First-principles data

Ru$_{3}$La$_{2}$Si (R$\bar{3}$m) | DFT-r2SCAN | V/N: 18 A^3/atom
Au$_{2}$PtHf (Pmmn) | DFT-r2SCAN | V$_{zz}$ at the Hf nucleus: -6.01 ×10²¹ V/m² | asymmetry parameter of the electric field gradient at Hf: 0.81 | Hf quadrupolar coupling magnitude: 490 MHz | highest nuclear quadrupole resonance frequency of hafnium: 97.7 MHz
CuC$_{8}$H$_{16}$S$_{4}$Br (I4) | DFT-HSE06 | calculated band-gap energy: 3.9 eV
Cr$_{3}$MnNa$_{3}$O$_{8}$ (R$\bar{3}$m) | r2SCAN+U | electron effective mass in the ab plane: 1.7 mₑ | conduction-band effective mass along c: 3.3 mₑ
BiHf$_{5}$ (Cmmm) | DFT-r2SCAN | DOS(E$_{F}$) (with SOC): 1.15 per eV per atom
TiScLa$_{2}$S$_{6}$ (P2$_{1}$/c) | DFT-r2SCAN | mean La Bader volume: 20.6 Å3 | mean Sc Bader volume: 9.9 Å3 | mean Ti Bader volume: 9.8 Å3 | mean S Bader volume: 26.8 Å3
Sc$_{8}$MgS$_{4}$ (I4/m) | DFT-r2SCAN | plasma frequency ω$_{p}$: 2.06 eV | Fermi velocity v$_{F}$ (rms): 2.29 ×10⁵ m/s | product of electrical resistivity ρ and carrier mean free path λ: 29.0 ×10⁻¹⁶ Ω m² | ω$_{p}$,min: 1.91 eV | largest intraband plasma frequency: 2.33 eV | ρλ product along the best axis: 23.4 ×10⁻¹⁶ Ω m²
Sc$_{4}$NIBr$_{4}$ (C2/m) | r2SCAN+rVV10 | CIE 1976 lightness: 60 | a*: 6 | b*: 12 | C*$_{ab}$: 13
GdAuAs2 (Pnma) | DFT-r2SCAN | elastic constant C$_{11}$: 101 GPa | elastic constant C$_{12}$: 61.8 GPa | elastic constant C$_{13}$: 45.0 GPa | elastic constant C$_{22}$: 160 GPa | elastic constant C$_{23}$: 62.1 GPa | elastic constant C$_{33}$: 124 GPa
SbO$_{2}$ (Pnna) | DFT-r2SCAN | electron density-of-states effective mass: 1.4 mₑ | effective density of states at the conduction band edge at 300 K: 4e+19 cm^-3 | gap to the next-higher conduction band: 0.00 eV | hole effective mass: 3.8 mₑ | hole density-of-states effective mass: 6.1 mₑ | N$_{V}$ (300 K): 3.8e+20 cm^-3
Zn$_{5}$Ni$_{6}$Ti (P2/m) | DFT-r2SCAN | average QTAIM charge of Ti: 1.39 e | average QTAIM charge of Ni: -0.38 e | average QTAIM charge of Zn: 0.18 e
AuTh (Cmcm) | DFT-r2SCAN | shortest Au–Au distance: 2.96 Å | Th–Au nearest-neighbor distance: 3.11 Å